Calculated properties

- Mg3Zn3SSe5 in No. 8, periodic 1/1 multilayer: PET-OMat-S (machine-learned potential) enthalpy of formation -0.98 eV atom⁻¹
- chalcopyrite cadmium germanium diarsenide in No. 122: r2SCAN meta-GGA enthalpy of formation -0.15 eV atom⁻¹ [experiment: formation enthalpy = -64.8 kJ/mol]
- TiSnS2TeSe in P3m1, 1 + 1 superlattice: DFT-LDA (remark: doubtful: it includes the strain energy of another functional's geometry) enthalpy of formation -0.83 eV atom⁻¹
- In2AlAs2Sb in No. 44: GGA-PBE enthalpy of formation -0.22 eV atom⁻¹
- Mo2W2S4Se3Te in No. 6, periodic 1/1 multilayer: r2SCAN+D3(BJ) enthalpy of formation -0.78 eV atom⁻¹
- FeCoPdNi in Pmmm: GGA-PBEsol enthalpy of formation -0.01 eV atom⁻¹
- TaWCN in No. 156, periodic 3/3 multilayer: PET-OMat-S (machine-learned potential) enthalpy of formation -0.06 eV atom⁻¹
- SnGeSe2 in No. 36: r2SCAN meta-GGA (remark: doubtful: it includes the strain energy of another functional's geometry) enthalpy of formation -0.26 eV atom⁻¹
- TaTiCo4Al2 in No. 123, periodic 2/2 multilayer: GGA-PBE enthalpy of formation -0.46 eV atom⁻¹
- wurtzite indium mononitride: PET-OMAD-S (machine-learned potential) enthalpy of formation -0.02 eV atom⁻¹ [experiment: formation enthalpy = -4.8 kcal/mol, or -0.104 eV/atom (298 K)]
- Ru2Ni in No. 164: GGA-PBEsol enthalpy of formation 0.15 eV atom⁻¹
- PdAs2 in C2/c: MACE-MPA-0 (machine-learned potential) enthalpy of formation -0.28 eV atom⁻¹